Formula	Space group	Case	Method	Remark	Result
SiCl2F2* dissociation to SiCl2F* + F* on the Ti5Si3(0001) surface exposing both Si and Ti	-	-	RPBE//rev-vdW-DF2	not checked against measurements; the program warned about an electronic state	ΔE_r (each adsorbed species calculated separately) -1.34 eV
N on O's site in amorphous Ga-Zn oxide (Ga:Zn = 5:1)	-	at an O site originally bonded to Ga at 1.84 Å, Ga at 1.86 Å, Ga at 2.01 Å	r2SCAN	a learned potential made the glass; not checked against measurements, and a related check on crystals missed; a single hole may be bound too weakly; one site in one model; may include the glass's own relaxation; includes a lasting rearrangement of the glass	(0/1+) thermodynamic transition level below the conduction band edge 1.83 eV; (0/1+) thermodynamic transition level above the valence band edge 0.57 eV
hydroxylated (111) face of MgO with bromine in place of 3.3 of the original 13.1 bridge-bonded OH groups per square nanometer	-	removal of one surface atom as MgBr2(g), surface unit cell of 0.92 nm²	RPBE//r²SCAN+rVV10	not checked against measurements; an upper bound	removal energy at the easiest site found, with any ligands taken from the surface 2.80 eV
solid Fe(C5Me5)(C4H4N) (C4H4N has SMILES c1cc[n-]c1)	-	crystalline molecular solid, P21/c, 4 formula units per primitive unit cell, crystallographic disorder removed in the model	rev-vdW-DF2	-	mean bond length ⟨d(Fe–N)⟩ 2.039 Å; mean bond length ⟨d(Fe–C)⟩ 2.035 Å; shortest intermolecular N···H distance 2.41 Å; shortest intermolecular C···H distance 2.58 Å; intermolecular d_min(H···H) 2.22 Å
single extra Ir atom in B- and P-containing silicate glass (BPSG) with 3 B and 2 P per 14 Si	-	q = 0, average of the lowest-energy sites of the cells	r²SCAN+rVV10 on r²SCAN geometries	not checked against measurements; the glass is a bond-switching model	dissolution energy relative to bulk Ir 4.17 eV; formation energy with μ_Ir set to the energy of an isolated Ir atom -3.41 eV
clean TiO2-terminated (001) surface of tetragonal SrTiO3	-	etch step CH2F2(g) → CH2F (on 1 O and 1 Ti) + F (on 1 Ti) (CH2F2 breaking its C-F bond), surface unit cell of 1.21 nm²	RPBE//r²SCAN+rVV10	not checked against measurements	adsorption energy before reaction (negative if bound) 0.11 eV; reaction energy referenced to the separated reactants -1.40 eV
H-terminated Ge(001)-(2×1) except at the reaction site	-	reaction SiHCl3(g) → SiHCl2* + Cl* (dissociative adsorption; SiHCl2 goes to the Ge atom and Cl to the B atom) at the two atoms of one dimer (bare Ge and bare B), surface cell area 2.56 nm²	r²SCAN+rVV10	this method missed its lab check on barriers; its electronic state is in doubt	E_a,rev 1.37 eV
x = 1.5 composition of a-SiOₓ modeled by Si44O66	-	reaction Si-O + HCl → Si-Cl + H-O of one molecule with one Si-O bond, at a typical Si–O–Si linkage of 156°, breaking bond 1.63 Å, target Si bonded to 4 O, leaving O to 2 Si	transition-state theory on r²SCAN+rVV10	not checked against measurements; the glass is a bond-switching model; may be several orders of magnitude too high; no tunnelling or back reaction	log10(k/s⁻¹) at 25 °C, with the molecule already next to the bond -15.8; log₁₀ k_eff (effective rate per bond in s⁻¹, equilibrium with 1 bar gas, 25 °C) -21.7
chlorinated α-Al2O3(0001), with 5.1 terminal Cl and 5.1 bridging OH per nm²	-	reaction O-H* + Ta(NMe2)5 → O-Ta(NMe2)4* + HNMe2 (first ligand exchange), 1.37 nm² cell	ωB97M-V//r²SCAN+rVV10	not checked against measurements	adsorption energy before reaction (negative if bound) -0.63 eV; energy change from the separated reactants to the separated products, at the energetically preferred site found 0.31 eV
amorphous In-Ga-Zn oxide (In:Ga:Zn = 2:3:1)	-	O atom (neighbours Ga at 1.79 Å (which has 4 O), In at 2.11 Å (5 O), In at 2.14 Å (6 O); 3.22 Å from the defect) at an O vacancy with one H 2.5 Å away (charge -1; as H on metal; the missing O was bonded to 2 Ga and 1 Zn; the metals nearest to the vacant site are Ga at 1.4 Å, Zn at 1.6 Å, Ga at 2.9 Å, Ga at 3.4 Å and Zn at 3.4 Å)	HSE06 ΔSCF on r²SCAN geometries	not checked against measurements; a learned potential made the glass; metals trap two of the electrons, and in HSE06 such forms are almost never as stable as charge +1; without the cell's charged background, about 0.2 eV higher per unit of positive charge	XPS chemical shift ΔE_b of the O 1s level relative to its mean in the defect-free film -0.11 eV
amorphous InGaZnO4 with 6.9 OH/nm²	-	band of the Mo-O stretch of O bonded to Mo (one mode per cell) at the reacting site after the step O-MoO2Cl* + H2O → O-MoO2(OH)* + HCl (earlier: MoO2Cl2 binds at O-H and loses Cl as HCl), 1.2 nm² supercell	PBEsol	such values missed their lab check in r2SCAN+rVV10; one small patch, and a learned potential made the glass; the product may have lower forms	harm. freq. 947 cm^-1
vitreous Y2Si2O7	-	reaction Y-O + NH3 → Y-NH2 + H-O of one molecule with one Y-O bond, lowest located in a site search for this bond type	r²SCAN on r²SCAN+rVV10 geometries	the same calculation in r2SCAN+rVV10 missed its lab check on reaction energies; a learned potential made the glass; the search is unsure in glasses with a metal; the attacked bond doesn't fully break	reaction energy relative to the gas-phase molecule and the pristine glass (negative = exothermic) -0.30 eV
diplatinum silicide	I4/mmm, no. 139	freestanding 0.4 nm (001) film, 3-layer slab, Si-terminated on both sides	RPBE on rescaled r²SCAN geometries	this method missed its lab check on elements' work functions	WF 4.95 eV
HCOOH(ads) → HCOO(ads) + H(ads) on Ru(10-15) with 2.2 nm⁻² of preadsorbed trimethylenemethane	-	1.35 nm² cell, tmm: trimethylenemethane	r²SCAN+rVV10//rev-vdW-DF2	the same calculation in rev-vdW-DF2 missed its lab check on clean surfaces' barriers; the layer has a lower arrangement that the search missed; the barrier may be too high, as the path starts above the reactants' lowest state; counts from the reactant's rearranged layer; the top may be too high, as its layer is in a higher form than the reactant's; the search may have missed a lower arrangement of the layer; any barrier to entering the layer is left out	energy of the activated complex relative to the reactant in the gas phase -0.70 eV
beta-silicon nitride	-	Ti_Si-H_i associate, minimum-energy configuration at every charge state	r2SCAN	not checked against measurements	V_rel (q = -1, E_F = VBM) 9.9 Å³; relaxation volume in charge state -1 with the Fermi level at the conduction band minimum 7.6 Å³; dΔE_f/dε for (001) in-plane biaxial strain (positive in tension), q = -1, ε_F = 0 at the VBM -175 meV/%; rate of change of the formation energy with uniaxial-stress tensile strain along [100], q = -1, Fermi energy at the valence band edge, lowest value over orientations -105 meV/%; max ∂E_form/∂ε for [100] uniaxial stress, tension positive, maximum taken over orientations, charge state q = -1, ε_F = VBM -16 meV/%
hexagonal gallium(III) nitride	-	Al_Ga-Fe_Ga associate, total magnetic moment 5 μB for q = 0 and 4 μB for q = -1	HISS	such values missed their lab check	PL FWHM (0 K, electron capture, initial charge 0) 0.50 eV; emission linewidth at 0 K for hole capture by the -1 charge state 0.51 eV
amorphous-phase Ga2O3	-	O atom (bonded to 3 Ga; 3.64 Å from the defect) (the higher in coupling of 2 such) at an O vacancy holding two H (charge +2; as one H on metal and a hydroxyl; the missing O was bonded to 3 Ga; nearest metals Ga at 1.9 Å, Ga at 2.3 Å, Ga at 2.5 Å, Ga at 2.7 Å and Ga at 2.9 Å)	HSE06 on r²SCAN geometries	such values missed their lab check; a learned potential made the glass	¹⁷O QCC (C_Q) 5.81 MHz
Hf(NH2)(HI)I adsorbed on HfN(100) exposing both Hf and N atoms	-	-	rev-vdW-DF2	some starts fell apart, so it may be short-lived	minimum adsorbate–surface Hf–N distance 2.11 Å; shortest adsorbate-surface Hf-Hf bond length 3.05 Å; minimum adsorbate–surface I–Hf distance 3.03 Å; minimum adsorbate–surface N–Hf distance 2.26 Å; largest Hf-I bond length inside the adsorbate 2.91 Å; d(I–H) in the adsorbate 1.92 Å
O vacancy near the amorphous Al2O3/amorphous SiO2 interface	-	in the amorphous Al2O3, 5.2 Å away from interface 1	HSE06	one site in one model; the glass itself may hold the carrier; this method missed its lab check	(0/-2) charge transition level above the VBM of amorphous Al2O3 5.05 eV
missing Si atom near the SiO2/4H-SiC(1-100) interface	-	4H-SiC side of interface 1, depth 2.8 Å, site with 4 C neighbors	HSE06	one site in one model; the defect moves or rebonds away from this site; this method missed its lab check	effective correlation energy U for defect charge q = +1 0.91 eV; effective correlation energy U for defect charge q = 0 -0.14 eV; effective correlation energy U for defect charge q = -1 0.35 eV
HfO2/SiO2 on s-Si0.75Ge0.25(001) (pseudomorphic to Si)	-	Si atom (bonded to 2 Si at 2.35 to 2.37 Å, 1 Ge at 2.39 Å and 1 Sb at 2.56 Å; bonded to the added Sb; 1.8 Å into the Si0.75Ge0.25 from the Si0.75Ge0.25/SiO2 interface at the channel's upper face) at a Si dangling bond (backed by one Ge, one O and one Si) with Sb in place of the Si (charge 0; 0.3 Å into the Si0.75Ge0.25 from the Si0.75Ge0.25/SiO2 interface at the channel's upper face) in a stack	HSE06 ΔSCF	atoms' shifts narrowly missed their lab check; one small model of the interface; the alloy is an ordered stand-in; the frozen core made Si's shifts 12% too large in test molecules	ΔBE(Si 2p) vs. the interior average of defect-free Si0.75Ge0.25 -0.09 eV
clean (110) surface of molybdenum	-	band of the rock of CH3 bonded to Si (mixed with the rock of CH3 bonded to Mo and Si; the lower in wavenumber of 2 such; one mode per cell) at the reacting site after the step SiHMe3 → SiMe3* + H*, 1.1 nm² supercell	r²SCAN+rVV10	the product may have lower forms	relative contribution of the named vibration to the band 63 %
HZO	Pc, no. 7	point defect Ta_Hf, total magnetic moment 1 μB for q = -2 and 0 μB for q = -3	HSE06	one charge is never the lowest (negative U); the carrier changes its orbital on the way; such barriers missed their lab check, and real ones can be far lower	Marcus electron-capture barrier, q = -2 0.07 eV
HCOOH* dissociation into CHOH* + O* on the Ir(211) surface at an acac coverage of 1.6 nm⁻²	-	1.82 nm² cell, acac: acetylacetonate	harmonic transition-state theory on RPBE//rev-vdW-DF2	the layer rearranges into a lower form than its reference; the layer has a lower arrangement that the search missed; counts from the reactant's rearranged layer; the top may be too high, as its layer is in a higher form than the reactant's; the search may have missed a lower arrangement of the layer	log10 of the forward rate coefficient in s⁻¹ at 200 °C 3.4; log10 of the forward rate coefficient in s⁻¹ at 300 °C 4.8; log10 of the forward rate coefficient in s⁻¹ at 400 °C 5.8